Task: estimate the r2SCAN with HSE06 band edges + a polaron self-interaction correction result for La on Zr's site in ZrSiO4 (I41/amd) (remark: such peaks were too low in GaN; this method missed its lab check on levels).
Answer: vertical emission energy for radiative electron capture by the 0 state 4.59 eV

Task: estimate the r2SCAN with HSE06 band edges result for a Ba_Ga center in Al3GaP4 (P-43m) (an ordered alloy) (remark: such peaks were too low in GaN; this method missed its lab check on levels).
Answer: vertical emission energy for radiative electron capture by the 0 state 0.93 eV

Q: What does r2SCAN with HSE06 band edges + a polaron self-interaction correction give for Sc on Zr's site in HfZrO4 (Cmmm) (remark: a charge may not be stable; such peaks were too low in GaN; this method missed its lab check on levels)?
A: The vertical emission energy for radiative electron capture by the 0 state is 3.46 eV.

Q: What does r2SCAN with HSE06 band edges give for a C_Al center in Al3InP4 (P-43m) (an ordered alloy) (remark: such peaks were too low in GaN; this method missed its lab check on levels)?
A: The emission maximum assuming radiative hole capture by a center of charge 0 is 0.73 eV.